DFT results

According to r2SCAN+rVV10, SrLaSeS [R3m, rhombohedral] has a hyperbolic bandwidth of 0.00 eV and an absorptive part ε_2 of the interband dielectric function averaged from 800 to 2500 nm of 3.8. According to r2SCAN, La₃Au₂In [P4/mmm, tetragonal] has a hyperbolic bandwidth of 0.00 eV and an absorptive part ε_2 of the interband dielectric function averaged from 800 to 2500 nm of 36. At the r2SCAN level, Sc3Ir2Cu [P4/mmm] shows a hyperbolic bandwidth of 0.00 eV and an absorptive part ε_2 of the interband dielectric function averaged from 800 to 2500 nm of 36. At the r2SCAN level, Mg3In2Ga2 [P-1] shows a hyperbolic bandwidth of 0.00 eV and an absorptive part ε_2 of the interband dielectric function averaged from 800 to 2500 nm of 72.